Simulation summary

With vdW-DF2, we obtain for Y_{Ru} in Ru₂B₃ [P6₃/mmc] (Y doping level: 6.25%) a N(E) within ~0.4 eV of EF of 0.285 states/eV per atom.